DFT results

the Σ9 (221)[1-10] symmetric tilt grain boundary in fcc Ir, pulled along its normal at 0 K with the lateral lattice held, 76-site bicrystal 5.4 Å across at its narrowest with boundaries 13 Å apart, 450 eV cutoff
functional: RPBE
remark: not checked against measurements; usually a few % past an instability
theoretical tensile strength from the maximum of the normal stress–strain curve: 28.6 GPa

short-circuited TiN(001)/PbZr₀.₅Ti₀.₅O₃(001)/TiN(001) heterostructure with PbZr₀.₅Ti₀.₅O₃ in the tetragonal P4mm phase, 16 cation planes thick, ending in (Zr,Ti)O2 below and PbO above, ordered alloy, rock-salt TiN strained to fit the film, abrupt single-domain model
functional: r²SCAN+rVV10
remark: not checked against measurements; the electrode is strained by up to 5.5%
areal energy difference ΔE/A (polarised up minus polarised down): 0.64 J/m2